DFT results

Formula; Space group; Theory; Shear modulus [GPa]; Young's modulus [GPa]
GeNb2Te4; P-1, #2; r2SCAN+rVV10; 26; 64